Crystal  Space group  System  Functional  Remark  Result
NbP  P-6m2  +0.75% biaxial strain in the (0001) plane  WC  -  density of states within about 0.2 eV of the Fermi level 0.275 states/eV per atom; mean Fermi velocity 3.195 10⁵ m/s
Pt$_{3}$Pd$_{5}$  Cmm2  -  PBE  -  density of states within about 0.2 eV of the Fermi level 1.932 states/eV per atom
Co2PdNiGe4  Pm  -0.75% biaxial strain in the (001) plane  r²SCAN  -  density of states within about 0.2 eV of the Fermi level 0.357 states/eV per atom
NaLiAu$_{2}$Ge$_{2}$  Imm2  +2.4% biaxial strain in the (100) plane, other dimensions held  r²SCAN  -  density of states within about 0.2 eV of the Fermi level 0.263 states/eV per atom; energy relative to the unstrained cell 8.213 meV/atom; mean in-plane stress, positive in tension 2.809 GPa
B2 AgCd  -  -  PBE  -  density of states within about 0.2 eV of the Fermi level 0.267 states/eV per atom; mean Fermi velocity 14.91 10⁵ m/s; Drude plasma energy (mean over directions) 8.969 eV; resistivity times mean free path, ρλ (mean over directions) 9.284 10⁻¹⁶ Ω m²
PtSeTe  P3m1  at 2 GPa  vdW-DF2  doubtful: it relaxed to a cell whose proportions differ from the given one's by over 8%  density of states within about 0.2 eV of the Fermi level 0.335 states/eV per atom; mean Fermi velocity 4.371 10⁵ m/s
RuCoNi2B4  Pm  -  rSCAN  -  density of states within about 0.2 eV of the Fermi level 0.384 states/eV per atom
LiCu  Pm-3m  -  PBE  -  density of states within about 0.2 eV of the Fermi level 0.305 states/eV per atom; mean Fermi velocity 8.106 10⁵ m/s
AgNiAu2  Pmm2  at 16 GPa  r²SCAN  -  density of states within about 0.2 eV of the Fermi level 0.622 states/eV per atom; mean Fermi velocity 4.392 10⁵ m/s
PdNi$_{3}$  Cmmm  -3.6% biaxial strain in the (100) plane  PBEsol  -  density of states within about 0.2 eV of the Fermi level 1.569 states/eV per atom; spin polarisation near the Fermi level -74.71 %; largest spin moment on one atom 0.707 μB; energy relative to the unstrained cell 37.00 meV/atom; mean in-plane stress, positive in tension -13.94 GPa
AuBiSe$_{2}$  P3m1  at 2 GPa  PBE+D3(BJ)  -  density of states within about 0.2 eV of the Fermi level 0.276 states/eV per atom
NbSn  P6$_{3}$mc  -  PBE  -  density of states within about 0.2 eV of the Fermi level 1.371 states/eV per atom
AuCuSn2  P-3m1  -  PBEsol  -  density of states within about 0.2 eV of the Fermi level 0.321 states/eV per atom; mean Fermi velocity 11.32 10⁵ m/s; shear modulus (Hill average) 31.94 GPa; Young's modulus (Hill average) 85.95 GPa; elastic constant C11 122.5 GPa; elastic constant C12 82.52 GPa
NbMoN2  P-3m1  at 5 GPa  LDA  -  density of states within about 0.2 eV of the Fermi level 0.396 states/eV per atom; mean Fermi velocity 6.070 10⁵ m/s
Sb$_{2}$S$_{2}$Te  I4/mmm  -  PBEsol  doubtful  density of states within about 0.2 eV of the Fermi level 0.134 states/eV per atom
NbTe$_{2}$  -  freestanding sheet  PBE  -  density of states within about 0.2 eV of the Fermi level 1.023 states/eV per atom
WSnS$_{4}$  P3m1  on the lattice of WSnSe4  LDA  -  density of states within about 0.2 eV of the Fermi level 0.348 states/eV per atom
Hf2Ti2CrC5  R-3m  -  PBEsol  doubtful  density of states within about 0.2 eV of the Fermi level 0.261 states/eV per atom
VMoO$_{5}$  I4mm  -  WC  -  density of states within about 0.2 eV of the Fermi level 0.291 states/eV per atom
RhCuAl$_{4}$  P4/mmm  -  SCAN  -  density of states within about 0.2 eV of the Fermi level 0.450 states/eV per atom
Nb  Fm-3m  -  PBE  -  density of states within about 0.2 eV of the Fermi level 1.473 states/eV per atom; mean Fermi velocity 5.210 10⁵ m/s
Ti4C3  R-3m  -1.5% biaxial strain in the (10-10) plane  PBEsol  -  density of states within about 0.2 eV of the Fermi level 0.720 states/eV per atom; energy relative to the unstrained cell 3.089 meV/atom; mean in-plane stress, positive in tension -2.677 GPa
rock-salt NdS  -  +2% biaxial strain in the (001) plane  r²SCAN  doubtful: the cells may be in different spin or electronic states, so their differences needn't come from the stated change  density of states within about 0.2 eV of the Fermi level 1.225 states/eV per atom; mean Fermi velocity 2.164 10⁵ m/s; spin polarisation near the Fermi level 77.42 %; largest spin moment on one atom 3.102 μB; energy relative to the unstrained cell -15.07 meV/atom; mean in-plane stress, positive in tension 1.452 GPa
Cs-I  -  -3% biaxial strain in the (111) plane  PBE+SOC  -  density of states within about 0.2 eV of the Fermi level 0.936 states/eV per atom; mean Fermi velocity 6.574 10⁵ m/s; mean in-plane stress, positive in tension -0.424 GPa
Ti3Co3Ge2Si  P-6  -  PBE  -  density of states within about 0.2 eV of the Fermi level 0.752 states/eV per atom
MgCu$_{2}$ZnO$_{4}$  Pmmm  -  PBE  -  density of states within about 0.2 eV of the Fermi level 0.368 states/eV per atom
PtNiAl$_{3}$  P3m1  +3% biaxial strain in the (0001) plane, other dimensions held  PBEsol  -  density of states within about 0.2 eV of the Fermi level 0.228 states/eV per atom
TiMoTe4  P-6m2  -3% biaxial strain in the (0001) plane  LDA  -  density of states within about 0.2 eV of the Fermi level 0.413 states/eV per atom
W$_{5}$Mo$_{2}$  Fmmm  +2.4% uniaxial strain along [010]  vdW-DF2  -  density of states within about 0.2 eV of the Fermi level 0.558 states/eV per atom
Hf$_{3}$TiN$_{4}$  R-3m  -  PW91  -  density of states within about 0.2 eV of the Fermi level 0.327 states/eV per atom
WTiO4  I-4m2  at 20 GPa  revTPSS  -  density of states within about 0.2 eV of the Fermi level 0.236 states/eV per atom
TiIrSi$_{2}$  P4/mmm  -  r²SCAN  -  density of states within about 0.2 eV of the Fermi level 0.469 states/eV per atom; mean Fermi velocity 4.696 10⁵ m/s